- AlGaAs2 (P3m1): SCAN volume per atom 22.8 Å³ per atom
- GaYSi2O7 (C2): PET-OMAD-S (machine-learned potential) volume per atom 11.4 Å³ per atom
- Ga2Tl2Se3Te (R3m), biaxial ε_∥ = +2.4%, (0001) plane: HSE06+D3(BJ) volume per atom 28.4 Å³ per atom
- Zn3CdS2Se2 (Amm2): HSE volume per atom 22.9 Å³ per atom
- Ga2InP3 (I-4m2), biaxial ε_∥ = +1.2%, (001) plane: MS1 volume per atom 22.6 Å³ per atom
- CuPt2Co (C2/m): HSE volume per atom 13.9 Å³ per atom
- GaSrSi (Pmmm): optB88-vdW volume per atom 24.2 Å³ per atom
- Al2Ga2P3As (Pmm2): r²SCAN volume per atom 21.0 Å³ per atom